Simulation summary

According to DD-PBE0 on r²SCAN geometries, Ca interstitial in hydrogenated amorphous silicon (a-Si:H, 10 at.% H) (charge q = +1, E_F − E_VBM = E_g/2, mean of the per-cell minimum-energy sites) (remark: not checked against measurements; a learned potential made the glass; the glass settled further in some cells; charge or spin leaves the guest in some cells) has a solution energy relative to an isolated Ca atom of -2.92 eV.
According to rev-vdW-DF2, CN adsorbed on Ni-terminated δ-Ni2Si(100) (axes b < a < c) precovered with 7.6 Si per nm² (1.05 nm² cell) has a net adsorbate charge (Bader partitioning of the electron density) of -1.38 e, a work-function difference between the surface with and without the adsorbate of 0.14 eV and a top harmonic vibrational frequency of the adsorbed species of 1583 cm-1.
At the PBEsol on HSE06 geometries level, a pair made of Mg on the Zr site and C on the O site in monoclinic zirconium oxide (charge -1, spin 1/2, on the O site with 3 Zr at a mean 2.09 Å, about C1 symmetry, nucleus: O with 3 Zr at 2.04 to 2.13 Å, 2.81 Å from the atom with the most spin) (remark: this charge is never the stable one) shows an isotropic hyperfine parameter a for ¹⁷O of -3.89 MHz, an anisotropic part b of the ¹⁷O hyperfine interaction (A∥ = a_iso + 2b) of -1.35 MHz and a spin-up minus spin-down electron count in the atom's Voronoi cell of 0.008 electrons.
According to transition-state theory with Eckart tunneling on ωB97M-V//ωB97X-D3(BJ), the gas-phase ligand exchange Rh(MeCp)(chd) + Al(CH3)3 → Rh(CH3)(chd) + Al(MeCp)(CH3)2 (chd: 1,3-cyclohexadiene) (remark: not checked against measurements; in ωB97M-V at 300 °C it's limited by the products' separation, so only an upper bound) has a log10 rate constant (cm3 molecule-1 s-1, 100 °C, high-P limit) of -34.3, a log10 rate constant (cm3 molecule-1 s-1, 200 °C, high-P limit) of -28.8, a log10 rate constant (cm3 molecule-1 s-1, 300 °C, high-P limit) of -25.1 and a log10 rate constant (cm3 molecule-1 s-1, 400 °C, high-P limit) of -22.6.
According to r²SCAN on r²SCAN+rVV10 geometries, a Cl atom (bonded to Cl, and to Hf of the surface) of intact adsorbed Cl2 on fluorinated (001) surface of monoclinic HfO2 with a bridging F coverage of 7.6 nm⁻² (adsorbate coverage of 0.95 per nm²) (remark: one of several forms of this termination; the surface is metastable, as it has a lower form) has a ground-state QTAIM charge of Cl of -0.01 e.
According to HSE06 ΔSCF on r²SCAN+rVV10 geometries, an N atom (bonded to 2 C and Si, and to Ga of the surface; one of 2 alike) of intact adsorbed SiMe2(NMe2)2 on bare β-Ga2O3(010) (coverage 0.73 per nm²) (remark: its lab check passed, but had no case like this; the surface is metastable, as it has a lower form; at best metastable, as a reacted form is lower) has a N 1s BE (vs. E_vac of the adsorbate-free surface, one-point calibration to experiment) of 406.13 eV.
According to r2SCAN, an As vacancy near the interface of pseudomorphic In0.5Al0.5As on In0.5Ga0.5As(001) (3.7 Å into the In0.5Ga0.5As from interface 1, at a site bonded to 2 Ga + 2 In) (remark: one site in one model; the defect moves or rebonds away from this site; not converged with the cell's size; the same calculation in HSE06 missed its lab check) has an effective correlation energy U (negative for negative-U behavior), charge state -2 of -0.11 eV.
At the rev-vdW-DF2 level, SiH(ads) on Ir(100) (remark: this method missed its lab check) shows a formation energy with SiH4(g) and H2(g) as reference states of -2.98 eV.
At the r²SCAN with a full core hole level, an O atom (neighbours Ga at 1.82 Å (which has 4 O), Zn at 1.95 Å (4 O), Zn at 1.96 Å (4 O)) in amorphous ternary oxide containing gallium and zinc in a mole ratio of 1 to 2 (undefected host, quenched structure no. 5, broadening width 1 eV, energies corrected to reproduce the experimental peak in ZnO) (remark: such values missed their lab check; a learned potential made the glass) shows an E_onset (O K-edge, σ = 0.25 Mb) of 532.30 eV, an intensity-weighted mean energy of the O K-edge absorption (528–548 eV) of 538.56 eV, an O K-edge XANES peak energy (peak 1 of 2) of 534.2 eV and a photon energy of O K-edge absorption peak 2 of 2 of 541.3 eV.
At the HSE06 ΔSCF on r²SCAN+rVV10 geometries level, a surface O atom (bonded to H and Zn, and to Zr of the adsorbate; donating an H bond to O; level with the adsorbate-free surface's top heavy atom; one of 2 alike) beside the adsorbed product of the step O-H* + ZrCl4 → O-ZrCl3* + HCl on hydroxylated wurtzite ZnO(10-10) with 3.0 terminal OH, 3.0 bridging OH and 3.0 H2O per nm² (adsorbate coverage of 0.75 per nm²) (remark: its lab check passed, but had no case like this; the product may have lower forms) shows an O 1s BE (vs. E_vac of the adsorbate-free surface, one-point calibration to experiment) of 535.97 eV and an O 1s chemical shift referenced to the substrate's own O 1s line of 1.02 eV.
According to HSE06 on r²SCAN geometries, a Ga atom (bonded to 4 O at 1.85 to 1.91 Å) in amorphous indium gallium zinc oxide with an atomic ratio of In:Ga:Zn = 1:3:6 (pristine, quenched model 5) (remark: such values missed their lab check; a learned potential made the glass) has a ⁷¹Ga NMR quadrupolar coupling parameter C_Q of 15.0 MHz.
According to LAK on r²SCAN geometries, a Zn atom (neighbours O at 1.97, 2.00 and 2.02 Å; nearest metal Zn at 2.72 Å; 1.91 Å from the defect) with the most spin in its sphere at an O vacancy with one H 2.1 Å away (charge 0; as H on metal; the missing O was bonded to 4 Zn; the metals nearest to the vacant site are Zn at 1.9 Å, Zn at 2.0 Å, Zn at 2.1 Å, Zn at 2.4 Å and Zn at 2.7 Å) in amorphous ternary oxide containing indium and zinc in a mole ratio of 1 to 5 (remark: a learned potential made the glass; it may ionize in a larger cell; this form is never the stable one in HSE06) has a l = 0 component of the spin population in the atom's PAW augmentation sphere of 0.072 electrons, a spin-up minus spin-down p occupancy of the atom's PAW sphere of 0.054 electrons and a d spin density integrated over the atom's PAW sphere of -0.003 electrons.
At the optB86b-vdW on r²SCAN geometries level, Hf diffusion via vacancies in Al3 Ni2 in No. 164 (Al sublattice, paired with V_Al, rich limits at the elemental references or the onset of spontaneous vacancy formation, other compounds not considered) (remark: the same calculation in r2SCAN missed its lab check; an upper bound; diffusion in real samples may be far faster) shows an E_a for diffusion, equilibrium c_v, Ni-rich of 2.37 eV and an E_a for diffusion, equilibrium c_v, Al-rich of 3.39 eV.
At the PBEsol ΔSCF on r²SCAN+rVV10 geometries level, an O atom (in C4H10AlO; bonded to C and Al; accepting an H bond from O) of the adsorbed product of the step O-H* + AlMe2(OiPr) → O-AlMe(OiPr)* + CH4 on amorphous Ta2O5 with 4.7 OH per nm² (coverage 0.79 per nm²) (remark: not checked against measurements; one small patch, and a learned potential made the glass; the surface is metastable, as it has a lower form; the product may have lower forms) shows an O 1s core-electron binding energy shift (ΔCEBE) from O bonded to both C and Al in an isolated (CH3)2AlOCH(CH3)2 molecule of -1.13 eV.
At the HSE06 level, N replacing one Si atom near the interface of the Si3N4/Si(001) stack after H addition (4.3 angstroms inside the silicon from interface 1) (remark: one site in one model; this method missed its lab check) shows an isotropic Si-29 hyperfine coupling constant of the atom with the largest spin density, charge state +1 of -154.7 MHz.
At the B3LYP-D4/C-PCM with no outer waters level, the [Sn(C2H8N2)(C2H9N2)(OH)]²⁺ complex in water (distorted seesaw, singlet, ligand bound by 3 amine N, protonated at amine N; ligand, in any protonation state: ethylenediamine) shows a bond distance d(O–H) for the H with the most positive atomic charge of 0.969 Å, an E_ZPE of 668.1 kJ mol⁻¹ and a CN(Sn) of 4.
At the r2SCAN level, an O atom (bonded to 3 In and 1 Zn; 3.51 Å from the defect) at interstitial H (charge -1; as a hydroxyl; nearest metals Ga at 2.4 Å, In at 2.5 Å, In at 2.6 Å, Ga at 2.9 Å and In at 3.1 Å) in amorphous indium gallium zinc oxide with an atomic ratio of In:Ga:Zn = 3:1:1 (remark: not checked against measurements; a learned potential made the glass; it may ionize in a larger cell; metals trap two of the electrons, and in HSE06 such forms are almost never as stable as charge +1; includes a lasting rearrangement of the glass; without the cell's charged background, about 0.2 eV higher per unit of positive charge; with the core hole its sign may differ) shows an initial-state chemical shift of the O 1s binding energy from its mean in the defect-free film of -0.09 eV and an O 1s binding energy shift in the initial-state approximation, relative to the same atom without the defect of 0.06 eV.
According to harmonic transition-state theory on rev-vdW-DF2, MoP(PF3)3* dissociation to Mo(PF3)3* and P* on the Mo/N termination of β-Mo2N(001) (remark: this method missed its lab check on barriers; the program warned about an electronic state; no saddle was found on the path) has a decadic logarithm of the forward rate coefficient in s⁻¹ at 200 °C of 9.9, a decadic logarithm of the forward rate coefficient in s⁻¹ at 300 °C of 10.3, a decadic logarithm of the forward rate coefficient in s⁻¹ at 400 °C of 10.7 and a log10 of the reverse rate constant in s⁻¹ at 300 °C, per site at unit coverages of 11.2.
At the HSE06 level, a pair made of the N vacancy and a B-on-N antisite in h-boron nitride (at the measured lattice, charge 0, spin 1/2, about Cs symmetry, nucleus: B with 2 N at 1.43 to 1.44 Å and 1 B at 1.58 Å, 1.58 Å from the atom with the most spin) (remark: in a test radical the isotropic part was over 25% off the all-electron value) shows an a_iso(¹¹B) of -15.2 MHz and an axial part b of the boron-11 hyperfine tensor (where A∥ = a + 2b) of 2.50 MHz.
At the r2SCAN level, a free-standing 1.3 nm thick (0001) film of TaN (tantalum(III) nitride) in No. 187 (ordered array of 6.7 oxygen adatoms per nm² on the upper face of 9 atomic layers ending in tantalum on both sides) shows a geometry-optimised interlayer separation (layers 1 and 2 from the top) of 1.478 Å, a geometry-optimised interlayer separation (layers 2 and 3 from the top) of 1.422 Å and a geometry-optimised interlayer separation (layers 3 and 4 from the top) of 1.450 Å.
According to HSE06, Zn substituting for Hf near the a-HfO2/a-InGaZn4O7 interface (d = 2.5 Å from interface 1 into a-HfO2, local coordination 7 × O) (remark: one site in one model; a metastable level; this method missed its lab check) has a defect level (0/-1) above E_V of a-HfO2 of 1.70 eV, a CTL (0/-1) depth below the a-HfO2 CBM of 3.86 eV, a defect level (-1/-2) above E_V of a-InGaZn4O7 of 1.52 eV, a CTL (-1/-2) depth below the a-InGaZn4O7 CBM of 0.95 eV, a defect level (-1/-2) above E_V of a-HfO2 of 1.30 eV and a CTL (-1/-2) depth below the a-HfO2 CBM of 4.26 eV.
At the LDA level, polar orthorhombic HfO2 (space group Pca2_1) with 6.25% of the cations replaced by Al and 3.12% by W (zero external stress, one Hf29Al2WO64 SQS supercell, one domain, index 1 for the long axis and 3 for the polar axis, pointing along P relative to fluorite) (remark: not checked against measurements) shows a d33,f (clamped film, along c) of -4.16 pm/V.
According to r2SCAN, Sb on Ti's site in Ti in P63/mmc has a local magnetic moment on Sb of 0 μB and a closest Sb-Ti contact of 2.90 Å.
According to PBE0-D3(BJ)//ωB97X-D3(BJ), the prereaction complex for the insertion PtCl2(CO)2(g) + GeH2(g) → Pt(GeH2Cl)Cl(CO)2(g) (2S+1 = 1) (remark: not checked against measurements) has a H(298 K) − ΣH(free reactants, 298 K) of -73.0 kJ mol⁻¹.
According to binary-encounter-Bethe (BEB) theory on G0W0 levels//ωB97X-D3(BJ), gaseous F3NO (name: trifluoramine oxide) (remark: not checked against measurements) has a k_ion (Maxwellian electrons, k_BT = 2 eV) of 1.3e-17 m³/s, a k_ion (Maxwellian electrons, k_BT = 3 eV) of 2.4e-16 m³/s, a k_ion (Maxwellian electrons, k_BT = 5 eV) of 2.9e-15 m³/s and a k_ion (Maxwellian electrons, k_BT = 10 eV) of 2.5e-14 m³/s.
According to G0W0@ωB97X-D3(BJ)//ωB97X-D3(BJ), gaseous WPhCl5 (name: pentachloro(phenyl)tungsten) (remark: not checked against measurements) has an E_B of occupied level 7 (numbered from the HOMO, degenerate levels grouped) of 12.5 eV, an E_B of occupied level 8 (numbered from the HOMO, degenerate levels grouped) of 12.6 eV, an E_B of occupied level 9 (numbered from the HOMO, degenerate levels grouped) of 12.9 eV, an E_B of occupied level 10 (numbered from the HOMO, degenerate levels grouped) of 13.1 eV, an E_B of occupied level 11 (numbered from the HOMO, degenerate levels grouped) of 13.4 eV and an E_B of occupied level 12 (numbered from the HOMO, degenerate levels grouped) of 13.6 eV.
According to r²SCAN ΔSCF on r²SCAN+rVV10 geometries, an F atom (bonded to Si; one of 2 alike) of intact adsorbed SiF4 on clean (10-10) surface of GaN (adsorbate coverage of 1.01 per nm²) (remark: its lab check passed, but had no case like this; partly dissociated, with a bond stretched by over 18%) has a F 1s BE (vs. E_vac of the adsorbate-free surface, one-point calibration to experiment) of 691.50 eV.
According to r²SCAN ΔSCF, a Ga atom (with a share of the trapped electrons; neighbours O at 1.89, 1.95, 2.01 and 2.06 Å; nearest metal Ga at 2.48 Å; 1.63 Å from the defect) at an O vacancy with one H 2.9 Å away (charge -1; as H on metal; the missing O was bonded to 3 Ga; the metals nearest to the vacant site are Ga at 1.6 Å, Ga at 1.6 Å, Ga at 2.1 Å, Ga at 3.4 Å and Ga at 3.4 Å) in amorphous ternary oxide containing gallium and zinc in a mole ratio of 5 to 1 (remark: not checked against measurements; a learned potential made the glass; metals trap two of the electrons; without the cell's charged background, about 0.2 eV higher per unit of positive charge) has a ΔBE(Ga 2p) relative to the Ga mean in the defect-free film of -0.71 eV.
At the r2SCAN level, VSi2 (vanadium disilicide) in No. 180 (C40 structure, (11-21)[-12-1-3] shear, all other stress components relaxed) shows a Cauchy shear stress at 21% shear strain of 23.1 GPa, a Cauchy shear stress at 22.8% shear strain of 23.0 GPa and a Cauchy shear stress at 24.5% shear strain of 22.1 GPa.
At the PBE0-D3(BJ) on r²SCAN+rVV10 geometries level, the reaction Sr-O + HCl → Sr-Cl + H-O of one molecule with one Sr-O bond in SrTiO3 (amorphous) (for cleavage of one typical Sr–O bond of length 2.59 Å, Sr center bound to 7 O, departing O bound to 1 Ti and 3 Sr, angles at O of 89°, 97° and 110° to the bond) (remark: the same calculation in r2SCAN+rVV10 missed its lab check on reaction energies; a learned potential made the glass; other bonds change too; the search is unsure in glasses with a metal; the molecule falls apart with no barrier; includes a lasting rearrangement of the glass) shows a Δ_rE relative to the infinitely separated molecule and glass, negative if exoergic of -0.50 eV.
At the HSE06 level, interstitial O near the interface of amorphous Al2O3 on amorphous InGaZn4O7 (4.4 Å into the amorphous Al2O3 from interface 1, bonded to 3 Al at charge +2, bonded to 4 Al at charge -2) (remark: one site in one model; the glass itself may hold the carrier; includes a wider rearrangement of the stack; the defect moves or rebonds away from this site; not converged with the cell's size; its depth differs with its charge; this method missed its lab check) shows a defect level (+2/+1) above E_V of a-InGaZn4O7 of 0.43 eV, a CTL (+2/+1) depth below the a-InGaZn4O7 CBM of 2.04 eV, a defect level (+2/+1) above E_V of a-Al2O3 of 0.40 eV and a CTL (+2/+1) depth below the a-Al2O3 CBM of 5.04 eV.
At the r2SCAN level, an O atom (bonded to 1 In and 2 Ga; to 2 In and 1 Ga without the defect; 3.91 Å from the defect) at interstitial H (charge -1; as a hydroxyl; nearest metals Ga at 2.3 Å, In at 2.5 Å, In at 2.5 Å, In at 2.8 Å and Ga at 3.1 Å) in amorphous ternary oxide containing indium and gallium in a mole ratio of 1 to 2 (remark: not checked against measurements; a learned potential made the glass; metals trap two of the electrons, and in HSE06 such forms are almost never as stable as charge +1; includes a lasting rearrangement of the glass; without the cell's charged background, about 0.2 eV higher per unit of positive charge; with the core hole its sign may differ) shows an initial-state chemical shift of the O 1s binding energy from its mean in the defect-free film of -0.59 eV and an O 1s binding energy shift in the initial-state approximation, relative to the same atom without the defect of -0.66 eV.